First-principles data

With vdW-DF2, we obtain for AlBi2O6V (space group #123) a net magnetic moment of 0.18 μB per atom.
With revTPSS, we obtain for ZrTiO4 (zirconium titanate) (space group #109) (at a pressure of 9 GPa) a mean electron effective mass of 1.12 electron masses.
Calculations on Se5Ta3Te (space group #8) with rVV10 yield a formation energy of -0.66 eV per atom.
With SevenNet-0 (machine-learned potential), we obtain for Be3ZnS2Te2 (space group P3m1) an elastic constant C44 of 19.31 GPa, a Poisson's ratio (Hill average) of 0.375, a longitudinal speed of sound in a polycrystal of 4.294 km/s, a transverse speed of sound in a polycrystal of 1.923 km/s and an elastic Debye temperature of 237.7 K.